DFT (r2SCAN) run on ScRuRhSi (F-43m) finished: interband ε2 (0.5 eV) = 24, interband ε2 (0.75 eV) = 19, interband ε2 (1 eV) = 26, interband ε2 (1.25 eV) = 27, interband ε2 (1.5 eV) = 25, interband ε2 (2 eV) = 22
DFT (r2SCAN) run on CaIr₂GaAs (P4/nmm) finished: interband ε2 (0.5 eV) = 55, interband ε2 (0.75 eV) = 43, interband ε2 (1 eV) = 23, interband ε2 (1.25 eV) = 19, interband ε2 (1.5 eV) = 18, interband ε2 (2 eV) = 14
DFT (r2SCAN) run on ScNi4Sn (F-43m) finished: interband ε2 (0.5 eV) = 86, interband ε2 (0.75 eV) = 49, interband ε2 (1 eV) = 36, interband ε2 (1.25 eV) = 35, interband ε2 (1.5 eV) = 16, interband ε2 (2 eV) = 23
DFT (r2SCAN) run on La2Mg6In3 (P-62m) finished: interband ε2 (0.5 eV) = 73, interband ε2 (0.75 eV) = 41, interband ε2 (1 eV) = 36, interband ε2 (1.25 eV) = 26, interband ε2 (1.5 eV) = 28, interband ε2 (2 eV) = 19
DFT (r2SCAN) run on LaPdPtGa (P-3m1) finished: interband ε2 (3 eV) = 10, interband ε2 (5 eV) = 7.6
DFT (r2SCAN) run on Au₈Ga₃ (Cmmm) finished: interband ε2 (0.5 eV) = 139, interband ε2 (0.75 eV) = 70, interband ε2 (1 eV) = 34, interband ε2 (1.25 eV) = 23, interband ε2 (1.5 eV) = 17, interband ε2 (2 eV) = 9.1
r2SCAN+rVV10 run on TeSeF (P-1) finished: interband ε2 (0.5 eV) = 25, interband ε2 (0.75 eV) = 14, interband ε2 (1 eV) = 10, interband ε2 (1.25 eV) = 10, interband ε2 (1.5 eV) = 7.0, interband ε2 (2 eV) = 7.2
DFT (r2SCAN) run on Ca2Cu5Zn4 (Fmmm) finished: interband ε2 (3 eV) = 5.8, interband ε2 (5 eV) = 4.6
r2SCAN+rVV10 run on Cs₃AgSn₂Cl₉ (P3̄m1) finished: interband ε2 (3 eV) = 1.4, interband ε2 (5 eV) = 2.1
DFT (r2SCAN) run on V₄Ge₂CN (P3̄m1) finished: interband ε2 (3 eV) = 11, interband ε2 (5 eV) = 14
DFT (r2SCAN) run on CaAu₂In₅ (Immm) finished: interband ε2 (3 eV) = 12, interband ε2 (5 eV) = 2.8
DFT (r2SCAN) run on HfPd₇P₂ (I4/mmm) finished: interband ε2 (3 eV) = 11, interband ε2 (5 eV) = 9.4
DFT (r2SCAN) run on Ti₂Ni₂PdPtAl₂ (P4̄m2) finished: interband ε2 (3 eV) = 18, interband ε2 (5 eV) = 8.1
DFT (r2SCAN) run on Hf₂ZnGe₂ (C2/m) finished: interband ε2 (0.5 eV) = 65, interband ε2 (0.75 eV) = 46, interband ε2 (1 eV) = 36, interband ε2 (1.25 eV) = 33, interband ε2 (1.5 eV) = 27, interband ε2 (2 eV) = 22
DFT (r2SCAN) run on VGa (P4/mmm) finished: interband ε2 (0.5 eV) = 8.4, interband ε2 (0.75 eV) = 12, interband ε2 (1 eV) = 12, interband ε2 (1.25 eV) = 13, interband ε2 (1.5 eV) = 14, interband ε2 (2 eV) = 20
DFT (r2SCAN) run on SmPdAl (Pnma) finished: interband ε2 (0.5 eV) = 43, interband ε2 (0.75 eV) = 43, interband ε2 (1 eV) = 41, interband ε2 (1.25 eV) = 37, interband ε2 (1.5 eV) = 31, interband ε2 (2 eV) = 18